Calculated properties

Within r²SCAN+rVV10, the reaction O-H* + Ru(EtCp)2 → O-Ru(EtCp)* + EtCpH (Ru(EtCp)2 = bis(ethylcyclopentadienyl)ruthenium) at a full inhibitor layer of (dimethylamino)trimethylsilane (bound by SiMe3(NMe2) + H* → SiC3H9* + C2H7N; 2.7 per nm²) on amorphous WO3 with 4.1 OH per nm² (a model of tungsten's native oxide) (1.46 nm² cell) (remark: not checked against measurements; a higher saddle may lie on the way; an unconfirmed saddle; one patch of a glass that a learned potential made) is found to have a transition-state energy relative to the separated reactants of 2.75 eV, an E_TS − E_IS, with the adsorbed state as initial state (IS) of 3.42 eV and a ΔE‡ shift of the TS level by the inhibitor (inhibited − uninhibited, best site on each) of 2.87 eV.
The reaction La* + 3 HCl(g) + 2 PMe3(g) → La vacancy holding 3 H + LaCl3(PMe3)2(g) at a top La atom (originally bonded to 6 O) on hexagonal La2O3(0001) with no adsorbed species (1.20 nm² cell) was studied in r²SCAN+rVV10 (remark: not checked against measurements; the last uptake includes an O atom's return to its site), where its overall reaction energy per removed atom equals -3.25 eV.
thermal atomic layer deposition of NiSi from Ni(CO)4 followed by SiH2Cl2 on the mixed Ni/Si-terminated NiSi(111) surface (doses: 10 Pa for 2 s then 100 Pa for 10 s, with 5 s purges) was studied in a mean-field microkinetic model on optB88-vdW//rev-vdW-DF2 (worse than guessing on published processes) (remark: this model missed its lab check; growth from the precursor alone may be false; the model has no sink for the precursor's carbon, so any that stays limits growth; no growth of NiSi, with solid C favoured; that may be false, as this functional puts deposition too far uphill; not yet steady), where its net number of Ni atoms deposited per unit area per cycle at 200 °C equals 0.0095 atoms/nm² and its net number of Si atoms deposited per unit area per cycle at 200 °C equals 0.00 atoms/nm².
Ru(chd)(CO)3 adsorbed on Ru(10-11) (chd: 1,3-cyclohexadiene) was studied in rev-vdW-DF2 (remark: some starts fell apart, so it may be short-lived), where its adsorption zero-point energy difference, adsorbed minus free state equals -0.15 eV, its net Bader charge of the adsorbate equals -1.35 e, its work function change upon adsorption at one adsorbate per 1.59 nm² equals -0.40 eV and its maximum harmonic vibrational wavenumber of the adsorbate equals 3078 cm⁻¹.
A H interstitial defect in zinc-blende SiGe (an ordered alloy, charge 0, spin 1/2, about C3v symmetry, nucleus: Si with 4 Ge at 2.40 to 2.41 Å and 1 H at 2.54 Å, 5.92 Å from the atom with the most spin, mean of 3 alike) was studied in hybrid DFT (HSE06) (remark: this charge is never the stable one; probably depends on the cell's size; sensitive to the k-mesh; the isotropic part lacks core polarization), where its ²⁹Si isotropic hyperfine coupling constant equals -0.55 MHz and its ²⁹Si anisotropic hyperfine parameter b (with A∥ = a + 2b) equals -2.49 MHz.
ZrO2:Ti (Pca2₁, Ti on 6.25% of cation sites) ((111) film at 0% biaxial strain, one quasi-random Zr30Ti2O64 cell, single domain, axis 1 the long one and 3 along the polarization as counted from fluorite) was studied in DFT (r2SCAN) (remark: not checked against measurements), where its e33 equals -2.02 C m⁻², its e31 equals -3.17 C m⁻², its e32 equals -2.55 C m⁻², its e15 equals -0.53 C m⁻² and its e24 equals 0.65 C m⁻².
Within HSE06-D3(BJ)//r²SCAN+rVV10, (2,4-dimethylpentadienyl)(ethylcyclopentadienyl)ruthenium adsorbed on a full inhibitor layer of acetylacetone (enol) (bound by Hacac + NH2* → C5H7O2* + NH3; 3.4 per nm²) on NH2/NH-terminated amorphous Si3N4 (4.3 NH2/nm², 4.3 NH/nm²) (1.16 nm² cell) (remark: not checked against measurements; one patch of a glass that a learned potential made; the slab has a lower form) is found to have a molecular adsorption energy, E(surface + molecule) − E(surface) − E(molecule) of -0.75 eV.
Within DFT (r2SCAN), wurtzite AlN with 16.7% La on the cation sublattice ((0001) film at +3% biaxial strain, one quasi-random Al40La8N48 cell, single domain) (remark: not checked against measurements) is found to have an e33 of 1.63 C m⁻², an e31 of -0.40 C m⁻², an e15 of -0.34 C m⁻² and a substrate-clamped piezoelectric coefficient (e31,f) of -0.99 C m⁻².
Within HSE06 on r²SCAN geometries, an O atom (bonded to 1 In and 3 Zn at 1.90 to 2.17 Å) in amorphous In-Zn-O with In:Zn = 1:1 (defect-free, quenched sample 1) (remark: such values missed their lab check; a learned potential made the glass) is found to have a C_Q(¹⁷O) of -1.85 MHz.
a 5-atom Ag cluster on hydroxylated α-Al2O3(0001), with 15.3 bridging OH per nm² (unreacted with the surface) was studied in DFT-PBEsol (remark: the same calculation in r2SCAN+rVV10 missed its lab check; the flat form isn't level), where its energy of the heaped or upright form less the flat-lying form equals -0.31 eV.
Within LC-ωPBE-D3(BJ)/SMD//B3LYP-D4, the aqueous cleavage of the Si-N bond of Si(OH)3-N(SiH3)2 (a cluster model of silicon nitride) by HF with acetic acid (3 further explicit waters, etchant at 1 mol/L, its parts already together, associative path) (remark: this method missed its lab check; the change with temperature is unreliable; ωB97M-V's Si-N barriers are far below those from measured etch rates) is found to have a common logarithm of the transition-state theory (TST) rate per bond per second with 1 molar pre-associated etchant at 80 °C of 1.3.
Within LAK with a full core hole on r²SCAN geometries, an O atom (neighbours Ga at 1.88 Å (which has 4 O), Ga at 2.03 Å (5 O), In at 2.22 Å (5 O), In at 2.27 Å (5 O)) in amorphous InGaZnO4 with a low mass density of 4.75 g cm⁻³ (defect-free, quenched sample 3, 1 eV broadening, energy scale calibrated to ZnO's measured peak) (remark: not checked against measurements; a learned potential made the glass) is found to have an absolute height of the 1st of 5 peaks in the oxygen K-edge absorption spectrum of 0.89 Mb, an O K-edge XANES peak height (absolute cross section, 2nd of 5 peaks) of 0.91 Mb, an O K-edge absorption cross section at the 3rd of 5 peaks of 0.74 Mb, an O K-edge absorption cross section at the 4th of 5 peaks of 0.68 Mb and an O K-edge absorption cross section at the 5th of 5 peaks of 0.44 Mb.